crystal, space group, case, theory, remark, defect formation energy [eV]
BiSb₅Se₆Te₃, P1, "neutral missing tellurium atom (V(Te)) (next to 1 Bi and 5 Sb), vs. pure elements, 30 atoms/cell", PET-MAD-S 1.6+D3(BJ) (machine-learned potential), -, 1.6
Fe₂Ni₉Ta, P4/mmm, "neutral missing nickel atom (V(Ni)) (site 1 of 4), vs. pure elements, 48 atoms/cell", r2SCAN, -, 1.7
PdPtSn₄, P4/mmm, "neutral palladium interstitial (Pdᵢ), vs. pure elements, 24 atoms/cell", HSE06, doubtful: it includes the strain energy of another functional's geometry, 0.1
Au₂Ga₂Sr, P4/nmm, "neutral carbon at an interstitial site (Cᵢ), vs. pure elements, 30 atoms/cell", HSE06, doubtful: it includes the strain energy of another functional's geometry, 3.0
Ti5VGa6, Immm, "neutral Ga-on-Ti antisite (site 2 of 3), 36-atom cell, from the pure elements", HSE06, doubtful: it includes the strain energy of another functional's geometry, 1.1
IrSiTi, P31m, "neutral antisite titanium on the iridium sublattice (Ti(Ir)), vs. pure elements, 27 atoms/cell", BEEF-vdW, doubtful: it includes the strain energy of another functional's geometry, 1.0
Ba₂O₆TiZr, P4mm, "neutral missing oxygen atom (V(O)) (next to 1 Ti and 1 Zr), vs. pure elements, 30 atoms/cell", MACE-MPA-0 (machine-learned potential), -, 5.5
CuMgPd₂, P4/mmm, "neutral antisite palladium on the magnesium sublattice (Pd(Mg)), vs. pure elements, 32 atoms/cell", HSE06, doubtful: it includes the strain energy of another functional's geometry, 1.7
Sr2Rh4Sn3Sb, P-4m2, "neutral Sn vacancy (4-fold site), 30-atom cell, from the pure elements", PBEsol, -, 2.0
NbS₈Ta₂W, P3m1, "neutral missing sulfur atom (V(S)) (site 8 of 8), vs. pure elements, 48 atoms/cell", rVV10, -, 3.7
MoN₄Ta₂W, P2/m, "neutral missing tantalum atom (V(Ta)) (site 2 of 2), vs. pure elements, 32 atoms/cell", HSE06, doubtful: it includes the strain energy of another functional's geometry, 2.5
Sb3Te2, R-3m, "neutral Te vacancy, 65-atom cell, Te-rich", MACE-MPA-0 (machine-learned potential), doubtful: it relaxed to a cell whose proportions differ from the given one's by over 8%, 0.9
FeNi₂Pt, I4/mmm, "neutral missing iron atom (V(Fe)), vs. pure elements, 32 atoms/cell", r2SCAN, -, 1.8
Sb2SeTe2, P21/m, "neutral Se vacancy, 40-atom cell, from the pure elements", HSE06+D3(BJ), doubtful: it includes the strain energy of another functional's geometry, 1.9
CNTi₂, P3m1, "neutral missing nitrogen atom (V(N)) (site 3 of 3), vs. pure elements, 48 atoms/cell", HSE06, doubtful: it includes the strain energy of another functional's geometry, 2.7
C₄Nb₄Ti, I4/m, "neutral antisite niobium on the titanium sublattice (Nb(Ti)), vs. pure elements, 36 atoms/cell", PET-OMat-S (machine-learned potential), -, 0.5
TaRhNi4, F-43m, "neutral Rh vacancy, 24-atom cell, from the pure elements", LDA, -, 2.7
SnTi₂Zn, P4/mmm, "neutral missing tin atom (V(Sn)), vs. pure elements, 32 atoms/cell", PBEsol, -, 3.2
MgSn₃, I4/mmm, "neutral missing magnesium atom (V(Mg)), 32-atom simulation cell, Mg-rich chemical potentials", SevenNet-0 (machine-learned potential), -, 0.3
Ga₃PdSc₂, P6₃/mmc, "neutral missing scandium atom (V(Sc)), vs. pure elements, 36 atoms/cell", r2SCAN, -, 1.8
Fe₂GeMn₄Si, P4̄m2, "neutral antisite iron on the silicon sublattice (Fe(Si)), vs. pure elements, 32 atoms/cell", optPBE-vdW, doubtful: it includes the strain energy of another functional's geometry, 1.9
HfZrCTe, P-3m1, "neutral C vacancy (next to 6 Zr), 32-atom cell, from the pure elements", r2SCAN, -, 3.2
Ca2Ni3ZnSi4, P-4m2, "neutral Si vacancy (site 1 of 3), 30-atom cell, from the pure elements", SevenNet-0 (machine-learned potential), -, 1.7
Te₈Ti₃V, R3̄m, "neutral nitrogen at an interstitial site (Nᵢ), vs. pure elements, 24 atoms/cell", rVV10, -, 0.2